Calculated properties

* hydroxylated α-cristobalite SiO₂(101) with 4.9 single silanols per nm², etch step (*NH)(*O)2SiF + CH3F(g) → (*O)2SiF2···*NH(CH3) (CH3F adding across the Si-N back bond; NH in place of one of the site's O neighbours), A = 1.63 nm² per surface cell: r2SCAN+rVV10 new silicon–fluorine bond length in the product 1.62 Å, new nitrogen–carbon bond length in the product 1.51 Å
* silicon (100)-(2×1) with a single fluorine on each dimer atom, etch step (*Ge)2(*GeF)SiF + F(g) → (*Ge)2SiF2 + *GeF• (F• breaking the Si-Ge dimer bond, from the Si side; Ge in place of three of the site's Si neighbours), A = 1.18 nm² per surface cell: r2SCAN+rVV10 new silicon–fluorine bond length in the product 1.60 Å
* β-Si3N4(0001) with 6.0 NH2 and 6.0 NH per nm², etch step (*N)2(*NH)SiF + HF(g) + NH3(g) → (*N)2SiF2···*NH2 + NH3(g) (HF adding across the Si-N back bond (to *NH), with NH3 as the proton's relay), 1.50 nm² cell: r2SCAN+rVV10 new silicon–fluorine bond length in the product 1.70 Å, new nitrogen–hydrogen bond length in the product 1.05 Å